First-principles data

At the optB88-vdW//rev-vdW-DF2 level, the reaction Ru(tmm)(CO)* → Ru(tmm)* + CO* on Ru(10-11) (tmm: trimethylenemethane) (remark: the same calculation in rev-vdW-DF2 missed its lab check) shows an activation energy (E_a) relative to the adsorbed reactant state of 0.11 eV.
According to r2SCAN meta-GGA, titanium impurity at the CSL Σ3 (112)[11̄0] symmetric tilt boundary in face-centred cubic rhodium (X_Rh substitutional at the GB, distance to GB plane 3.6 Å, one X atom per 0.71 nm²) (remark: this method missed its lab check) has an energy of the segregated solute minus that of the solute on a substitutional site in bulk Rh of 0.06 eV.
According to ωB97M-V without VV10//ωB97X-D3(BJ), gaseous HfI(NMe2) (name: (dimethylamido)iodohafnium) (remark: not checked against measurements) has an average static electronic dipole polarizability of 20.4 Å^3.
At the PBEsol on rescaled r2SCAN geometries level, cleavage on the (11-20) plane of LiTaO3 in R3c (LiNbO3-type structure, a cut that shares one atomic plane's atoms between the two sides, with Li and Ta outermost on both sides) (remark: not checked against measurements; may depend on the slab's thickness; the slab may have begun to change phase, so it may depend on the thickness) shows a relaxed W_sep (1×1 cell, total for the two surfaces) of 2.58 J/m2.